Computed values

We ran rev-vdW-DF2 on r2SCAN+rVV10 geometries on the reaction Si-OH + HF → Si-F + H2O of one molecule with one Si-OH bond in amorphous SiO2 with one OH group to six Si (modelled as Si36O75H6) (at one 1.62 Å bond picked for a low transition state, with the attacked Si bonded to 4 O, and the leaving O to 1 H and 1 Si at an angle of 122° to the bond) (remark: the same calculation in r2SCAN+rVV10 missed its lab check on reaction energies; the glass is a bond-switching model; counted from a lower form of the glass) and found that its reaction energy (from the free gas and the empty glass, with the by-product removed to the gas, negative if favourable) is -0.24 eV. We ran r2SCAN+rVV10//rev-vdW-DF2 on Al(C2H5)3I(a) → Al(C2H5)3(a) + I(a) on the Al-terminated (001) face of θ-CuAl2 (remark: this method puts whole depositions too far uphill) and found that its reaction energy (each species adsorbed separately) is -0.31 eV.